We ran PBE against the same mixture on Na2AlSi (space group P4/nmm) (compare: mixture) and found that its energy above the competing phase assemblage with the Perdew-Burke-Ernzerhof functional is 23 meV/atom. We ran PBE against the same mixture on half-Heusler YNiBi (space group F-43m) (compare: mixture) and found that its energy above the competing phase assemblage with the Perdew-Burke-Ernzerhof functional is -77 meV/atom. When LuAl2Si2 (space group P-3m1) (compare: mixture) is calculated with PBE against the same mixture, the energy above the competing phase assemblage with the Perdew-Burke-Ernzerhof functional is 32 meV/atom. We ran PBE against the same mixture on NbNi5Ga4 (space group P6_3/mmc, #194) (compare: mixture) and found that its energy above the competing phase assemblage with the Perdew-Burke-Ernzerhof functional is 30 meV/atom. We ran PBE against the same mixture on Li3(N3)Br2 (space group C2/m) (compare: mixture) and found that its energy above the competing phase assemblage with the Perdew-Burke-Ernzerhof functional is 54 meV/atom.